Calculated properties

## Ni10AlGaAs2 (I4/mmm)
HSE results
formation energy per atom: -0.38 eV atom⁻¹

## FrKAgAuTe2 (P3m1)
BEEF-vdW results
formation energy per atom: -0.67 eV atom⁻¹

## Li4H16PN3C4O12 (P1)
GGA-PBEsol results
remark: doubtful: it includes the strain energy of another functional's geometry
formation energy per atom: -0.77 eV atom⁻¹

## HfNbSiGe (P2_1/m)
PET-OMat-S (machine-learned potential) results
formation energy per atom: -0.59 eV atom⁻¹

## Sc4As2Se3 (C2/m)
BEEF-vdW results
formation energy per atom: -1.40 eV atom⁻¹

## BaPdAs (P-6m2)
LDA results
formation energy per atom: -0.95 eV atom⁻¹

## Cd2ZnSe2Te (P3m1)
HSE results
remark: doubtful: it includes the strain energy of another functional's geometry
formation energy per atom: -0.71 eV atom⁻¹

## Fe3Tl2B2 (Cmmm)
r²SCAN results
remark: doubtful: it includes the strain energy of another functional's geometry
formation energy per atom: 0.35 eV atom⁻¹